Simulation summary

With MACE-MPA-0 (machine-learned potential), we obtain for monoclinic Sn3MoVTe10 [Cm] (remark: doubtful: the cell and its end members may not have kept one structure) an energy relative to the composition-weighted average of V2Sn3Te10 and Mo2Sn3Te10 in their C2/m forms of 0.236 meV/atom.